Relaxed structures from a DFT study of O3 adsorbed on Ir(111) precovered with 1.9 (Cp) per nm²

They can include metastable forms and reference structures, such as a clean host or a free molecule. Learned potentials proposed many of the starting structures, and made any amorphous part.

A slab (C15H15Ir150O3, net moment 0.6 μB), relaxed in rev-vdW-DF2 with the first 100 atoms held:
183
Lattice="13.643 0 0 -6.8215 11.8152 0 0 0 30" pbc="T T F"
Ir 1.364 0.788 6
Ir 4.093 0.788 6
Ir 6.821 0.788 6
Ir 9.55 0.788 6
Ir 12.279 0.788 6
Ir 0 3.151 6
Ir 2.729 3.151 6
Ir 5.457 3.151 6
Ir 8.186 3.151 6
Ir 10.914 3.151 6
Ir -1.364 5.514 6
Ir 1.364 5.514 6
Ir 4.093 5.514 6
Ir 6.822 5.514 6
Ir 9.55 5.514 6
Ir -2.729 7.877 6
Ir 0 7.877 6
Ir 2.729 7.877 6
Ir 5.457 7.877 6
Ir 8.186 7.877 6
Ir -4.093 10.24 6
Ir -1.364 10.24 6
Ir 1.364 10.24 6
Ir 4.093 10.24 6
Ir 6.822 10.24 6
Ir 0 0 8.228
Ir 2.729 0 8.228
Ir 5.457 0 8.228
Ir 8.186 0 8.228
Ir 10.914 0 8.228
Ir -1.364 2.363 8.228
Ir 1.364 2.363 8.228
Ir 4.093 2.363 8.228
Ir 6.822 2.363 8.228
Ir 9.55 2.363 8.228
Ir -2.729 4.726 8.228
Ir 0 4.726 8.228
Ir 2.729 4.726 8.228
Ir 5.457 4.726 8.228
Ir 8.186 4.726 8.228
Ir -4.093 7.089 8.228
Ir -1.364 7.089 8.228
Ir 1.364 7.089 8.228
Ir 4.093 7.089 8.228
Ir 6.821 7.089 8.228
Ir -5.457 9.452 8.228
Ir -2.729 9.452 8.228
Ir 0 9.452 8.228
Ir 2.729 9.452 8.228
Ir 5.457 9.452 8.228
Ir 0 1.575 10.456
Ir 2.729 1.575 10.456
Ir 5.457 1.575 10.456
Ir 8.186 1.575 10.456
Ir 10.914 1.575 10.456
Ir -1.364 3.938 10.456
Ir 1.364 3.938 10.456
Ir 4.093 3.938 10.456
Ir 6.822 3.938 10.456
Ir 9.55 3.938 10.456
Ir -2.729 6.301 10.456
Ir 0 6.301 10.456
Ir 2.729 6.301 10.456
Ir 5.457 6.301 10.456
Ir 8.186 6.301 10.456
Ir -4.093 8.665 10.456
Ir -1.364 8.665 10.456
Ir 1.364 8.665 10.456
Ir 4.093 8.665 10.456
Ir 6.821 8.665 10.456
Ir -5.457 11.027 10.456
Ir -2.729 11.027 10.456
Ir 0 11.027 10.456
Ir 2.729 11.027 10.456
Ir 5.457 11.027 10.456
Ir 1.364 0.788 12.684
Ir 4.093 0.788 12.684
Ir 6.821 0.788 12.684
Ir 9.55 0.788 12.684
Ir 12.279 0.788 12.684
Ir 0 3.151 12.684
Ir 2.729 3.151 12.684
Ir 5.457 3.151 12.684
Ir 8.186 3.151 12.684
Ir 10.914 3.151 12.684
Ir -1.364 5.514 12.684
Ir 1.364 5.514 12.684
Ir 4.093 5.514 12.684
Ir 6.822 5.514 12.684
Ir 9.55 5.514 12.684
Ir -2.729 7.877 12.684
Ir 0 7.877 12.684
Ir 2.729 7.877 12.684
Ir 5.457 7.877 12.684
Ir 8.186 7.877 12.684
Ir -4.093 10.24 12.684
Ir -1.364 10.24 12.684
Ir 1.364 10.24 12.684
Ir 4.093 10.24 12.684
Ir 6.822 10.24 12.684
Ir 5.455 0.01 14.911
Ir 8.184 0.011 14.9
Ir 4.106 2.35 14.916
Ir -1.364 2.364 14.893
Ir 1.368 2.363 14.893
Ir 6.821 2.36 14.913
Ir 9.534 2.351 14.91
Ir -2.73 4.728 14.893
Ir 0 4.745 14.911
Ir 2.729 4.734 14.904
Ir 5.462 4.722 14.902
Ir 8.179 4.722 14.905
Ir -4.089 7.107 14.917
Ir -1.353 7.084 14.901
Ir 1.362 7.092 14.913
Ir 4.089 7.086 14.903
Ir 6.825 7.094 14.902
Ir -2.739 9.445 14.912
Ir 0.012 9.448 14.913
Ir 2.713 9.447 14.915
Ir 5.463 9.447 14.905
Ir -5.453 9.451 14.914
Ir -6.803 11.807 14.909
Ir -4.099 11.807 14.9
Ir 4.093 11.812 14.892
Ir -1.376 8.67 17.043
Ir -2.719 11.033 17.048
Ir -0.002 11.014 17.044
Ir -0.006 1.592 17.076
Ir 2.708 1.591 17.07
Ir 10.93 1.573 17.076
Ir -1.377 3.925 17.081
Ir 1.358 3.904 17.055
Ir 4.07 3.948 17.055
Ir 6.819 3.966 17.149
Ir 9.584 3.951 17.056
Ir -2.73 6.279 17.066
Ir 2.754 6.284 17.146
Ir 5.457 6.299 17.071
Ir 8.19 6.276 17.062
Ir 6.795 8.648 17.146
Ir 4.114 8.68 17.056
Ir 2.752 11.042 17.069
Ir 5.431 11.05 17.053
Ir 5.43 1.572 17.26
Ir 8.217 1.577 17.263
Ir -0.017 6.279 17.267
Ir -4.079 8.643 17.266
Ir 1.375 8.692 17.262
Ir -5.473 11.054 17.255
C 6.816 3.369 19.197
C 2.243 6.579 19.192
C 7.305 8.943 19.194
C 6.095 1.084 19.312
C 7.582 1.101 19.312
C 5.641 2.446 19.276
C 8.01 2.472 19.274
C 0.86 6.014 19.275
C -0.096 7.085 19.317
C 2.054 8.06 19.269
C 0.653 8.372 19.316
C 8.69 8.385 19.278
C -3.999 9.457 19.319
C 7.488 10.425 19.27
C -4.755 10.739 19.314
H 5.53 0.257 19.747
H 4.683 2.765 19.688
H 8.965 2.821 19.671
H 0.673 5.018 19.678
H 8.881 7.389 19.681
H 2.831 8.714 19.667
H 6.709 11.081 19.662
H 8.162 0.289 19.752
H 6.808 4.259 19.837
H 3.014 6.13 19.829
H -1.088 7.005 19.764
H 6.534 8.493 19.831
H 0.234 9.268 19.773
H -3.002 9.406 19.765
H -4.33 11.634 19.765
O -1.35 10.136 20.981
O -2.734 11.783 21.61
O -1.879 10.856 21.977
